DFT results

periclase (MgO), Ti dopant on a Mg site adjacent to a B dopant on a Mg site, charge +2, spin 1/2, about C1 symmetry, nucleus: Mg with 6 O at 2.07 to 2.24 Å, 2.94 Å from the atom with the most spin | r²SCAN on HSE06 geometries | quadrupole coupling eQVzz/h of ²⁵Mg: 5.78 MHz | net spin on the atom (in its Voronoi cell): 0.003 electrons
monoclinic HfO₂, Ta dopant on a Hf site adjacent to a Mg dopant on a Hf site, charge 0, spin 1/2, about C1 symmetry, nucleus: Mg with 6 O at 2.01 to 2.25 Å, part of the defect, 2.16 Å from the atom with the most spin | DD-PBE0 on HSE06 geometries (remark: this charge is never the stable one) | quadrupole coupling eQVzz/h of ²⁵Mg: 4.23 MHz | net spin on the atom (in its Voronoi cell): -0.003 electrons
corundum (Al₂O₃), Mg dopant on an Al site adjacent to a Cl dopant on an O site, charge +1, spin 1/2, about C1 symmetry, nucleus: Mg with 4 O at 1.86 to 2.22 Å and 1 Cl at 2.32 Å, part of the defect, 2.62 Å from the atom with the most spin | PBEsol on HSE06 geometries (remark: this charge is never the stable one) | quadrupole coupling eQVzz/h of ²⁵Mg: 16.1 MHz | net spin on the atom (in its Voronoi cell): 0.002 electrons
β-Ga₂O₃ (C2/m), Zn dopant on a Ga site adjacent to a Mg dopant on a Ga site, charge -1, spin 1/2, on the Ga site with 4 O at a mean 1.84 Å and the Ga site with 6 O at a mean 2.00 Å, about C1 symmetry, nucleus: Mg with 6 O at 2.01 to 2.14 Å, part of the defect, 2.07 Å from the atom with the most spin | r²SCAN on HSE06 geometries | quadrupole coupling eQVzz/h of ²⁵Mg: -3.53 MHz | net spin on the atom (in its Voronoi cell): -0.004 electrons
4H-SiC, O dopant on a C site adjacent to a Mg dopant on a Si site, 4H polytype, charge +1, spin 1/2, on the hexagonal site of C and the quasi-cubic site of Si, about C1 symmetry, nucleus: Mg with 3 C at 2.05 to 2.16 Å and 1 O at 2.09 Å, part of the defect, 2.16 Å from the atom with the most spin | DD-PBE0 on HSE06 geometries | quadrupole coupling eQVzz/h of ²⁵Mg: -16.5 MHz | net spin on the atom (in its Voronoi cell): 0.051 electrons
HfZrO₄ (Pc), Ti dopant on a Hf site adjacent to a Mg dopant on a Hf site, polar orthorhombic phase, Hf and Zr in alternate (001) planes, charge -1, spin 1/2, about C1 symmetry, nucleus: Mg with 6 O at 2.08 to 2.34 Å, part of the defect, 2.1 Å from the atom with the most spin | r²SCAN on HSE06 geometries (remark: this charge is never the stable one) | quadrupole coupling eQVzz/h of ²⁵Mg: 4.88 MHz | net spin on the atom (in its Voronoi cell): -0.005 electrons
cubic diamond (C), N substitutional adjacent to a Mg substitutional, charge +1, spin 1, about C3v symmetry, nucleus: Mg with 1 N at 1.80 Å and 11 C at 1.87 to 2.55 Å, part of the defect, 1.87 Å from the atom with the most spin | HSE06 | quadrupole coupling eQVzz/h of ²⁵Mg: -17.5 MHz | field-gradient asymmetry η: 0.00 | net spin on the atom (in its Voronoi cell): 0.127 electrons | net s spin on the atom (in its PAW sphere): -0.011 electrons | net p spin on the atom (in its PAW sphere): 0.081 electrons | net d spin on the atom (in its PAW sphere): 0.039 electrons
zincite (ZnO), Mg dopant on a Zn site adjacent to an Ag dopant on a Zn site, charge +1, spin 1, about C1 symmetry, nucleus: Mg with 4 O at 1.93 to 1.96 Å, part of the defect, 3.35 Å from the atom with the most spin | HSE06 | quadrupole coupling eQVzz/h of ²⁵Mg: -2.91 MHz | field-gradient asymmetry η: 0.52 | net spin on the atom (in its Voronoi cell): -0.002 electrons